Simulation summary

γ-Ge3N4 (Fd-3m) was studied in r2SCAN50, where its theoretical smallest direct gap equals 6.485 eV and its median energy of the optical transitions equals 12.51 eV.
Within GFN1-xTB (tight binding), MoW3SSe7 (P3m1) (remark: doubtful: it relaxed to a cell whose proportions differ from the given one's by over 8%) is found to have a theoretical smallest direct gap of 1.212 eV.
Within DFT (r2SCAN), MgZn5O6 (C222) (biaxially strained by -0.8% in the (010) plane) is found to have a theoretical smallest direct gap of 1.556 eV.
AuVF6 (R-3) (ε_[0001] = +3%, uniaxial) was studied in M05-2X, where its theoretical smallest direct gap equals 5.155 eV.
MgIn2Se4 (I422) (under 4 GPa) was studied in hybrid DFT (HSE06), where its theoretical smallest direct gap equals 0.704 eV and its median energy of the optical transitions equals 4.717 eV.
NaScS2 (R-3m) (ε_[11-20] = +3%, uniaxial) was studied in GW (G0W0 from HSE06), where its theoretical smallest direct gap equals 4.582 eV.
SrPb4Se4S (Immm) was studied in DFT (PBEsol), where its theoretical smallest direct gap equals 0.763 eV.
In2Al2PAs3 (Cmm2) (biaxially strained by +3% in the (001) plane) was studied in hybrid DFT (HSE06), where its theoretical smallest direct gap equals 1.577 eV, its energy relative to the unstrained cell equals 13.56 meV/atom and its mean in-plane stress, positive in tension equals 2.849 GPa.